DFT results

PBEsol ΔSCF on r2SCAN+rVV10 geometries run on fluorinated monoclinic HfO2(001), with 7.6 bridging F per nm², C atom (bonded to H and 2 C; one of 5 alike) of intact adsorbed aniline, coverage 0.95 per nm² (remark: its lab check passed, but had no case like this; one of several forms of this termination; the surface is metastable, as it has a lower form) finished: core-level C 1s binding energy (from the vacuum level of the adsorbate-free surface, calibrated to one measured line) = 290.17 eV
PBEsol ΔSCF on r2SCAN+rVV10 geometries run on H-terminated Si(100)-(2×1) (one H per dimer atom), C atom (in C4H10O2Sb; bonded to 2 H, O and C; one of 2 alike) of the adsorbed product of the step Si-H* + Sb(OEt)3 → Si-Sb(OEt)2* + EtOH, coverage 0.85 per nm² (remark: its lab check passed, but had no case like this; the product may have lower forms; less sure, as electrons probably drifted into a level that the hole pulls down) finished: core-level C 1s binding energy (from the vacuum level of the adsorbate-free surface, calibrated to one measured line) = 290.60 eV
PBEsol ΔSCF on r2SCAN+rVV10 geometries run on α-cristobalite SiO2(101) with 4.9 single silanols per nm², C atom (in a molecule with no bond to the surface; bonded to 3 H and C) of intact adsorbed (1,3-cyclohexadiene)(methylcyclopentadienyl)iridium, coverage 0.61 per nm² (remark: its lab check passed, but had no case like this) finished: core-level C 1s binding energy (from the vacuum level of the adsorbate-free surface, calibrated to one measured line) = 290.28 eV
PBEsol ΔSCF on r2SCAN+rVV10 geometries run on hydroxylated m-ZrO2(001) slab with 7.5 bridge-bonded OH per nm² of surface, C atom (in CH3AlCl; bonded to 3 H and Al) of the adsorbed product of the step O-H* + AlMe2Cl → O-AlMeCl* + CH4, coverage 0.93 per nm² (remark: its lab check passed, but had no case like this; the product may have lower forms) finished: core-level C 1s binding energy (from the vacuum level of the adsorbate-free surface, calibrated to one measured line) = 288.05 eV
HSE06 ΔSCF on r2SCAN+rVV10 geometries run on bare (0001)-oriented β-Si3N4 surface, C atom (bonded to 2 H, C and Ga; one of 2 alike) of intact adsorbed GaEt3, coverage 0.67 per nm² (remark: its lab check passed, but had no case like this; the surface is metastable, as it has a lower form; partly dissociated, with a bond stretched by over 18%; at best metastable, as a reacted form is lower) finished: core-level C 1s binding energy (from the vacuum level of the adsorbate-free surface, calibrated to one measured line) = 289.87 eV
r2SCAN ΔSCF on r2SCAN+rVV10 geometries run on amorphous Al2O3 surface with OH at an areal density of 7.2 nm⁻², C atom (bonded to 2 H, O and C; one of 4 alike) of intact adsorbed Hf(OEt)4, coverage 0.45 per nm² (remark: its lab check passed, but had no case like this; one small patch, and a learned potential made the glass; the surface is metastable, as it has a lower form; a bond of the surface opens) finished: core-level C 1s binding energy (from the vacuum level of the adsorbate-free surface, calibrated to one measured line) = 290.85 eV
r2SCAN ΔSCF on r2SCAN+rVV10 geometries run on distorted cubic TaN(100) without adsorbates, C atom (bonded to F and 2 C, and to Ta of the surface) of intact adsorbed hexafluorobutadiene, coverage 0.65 per nm² (remark: its lab check passed, but had no case like this; the thin slab distorts; the surface is metastable, as it has a lower form; the slab is probably too thin, so it may be 0.4 eV off; at best metastable, as a reacted form is lower) finished: core-level C 1s binding energy (from the Fermi level, calibrated to one measured line) = 286.89 eV
r2SCAN ΔSCF on r2SCAN+rVV10 geometries run on W(110) (clean surface), C atom (bonded to 3 H and Si; one of 3 alike) of intact adsorbed SiMe3(NEt2), coverage 0.88 per nm² (remark: its lab check passed, but had no case like this) finished: core-level C 1s binding energy (from the Fermi level, calibrated to one measured line) = 284.16 eV
r2SCAN ΔSCF on r2SCAN+rVV10 geometries run on Ru(0001) (clean surface), C atom (in C5O5W; bonded to O and W; one of 3 alike) of the adsorbed product of the step W(CO)6 → W(CO)5* + CO*, coverage 0.99 per nm² (remark: its lab check passed, but had no case like this; the product may have lower forms) finished: core-level C 1s binding energy (from the Fermi level, calibrated to one measured line) = 285.89 eV